DFT-r2SCAN gives the (100) surface of FeGa4 (Im-3m) (remark: on (100), O next to Ga, H to Fe) a DFT-r2SCAN reaction barrier for H2O dissociation from the adsorbed molecular precursor of 0.46 eV, a r2SCAN transition-state energy for H2O dissociation of -0.065 eV and a r2SCAN dissociative adsorption energy of H2O (adjacent fragments) of -0.92 eV.